Calculated properties

Q: What does DD-PBE0 on HSE06 geometries give for a nitrogen atom occupying an oxygen lattice site next to an yttrium atom occupying a lanthanum lattice site in A-lanthanum oxide (charge 0, spin 1/2, on the O site with 6 La at a mean 2.73 Å, about Cs symmetry)?
A: The net spin on all the La atoms is 0.04 electrons, the net spin on all the N atoms is 0.89 electrons, the net spin on all the O atoms is 0.07 electrons and the net spin on all the Y atoms is 0.00 electrons.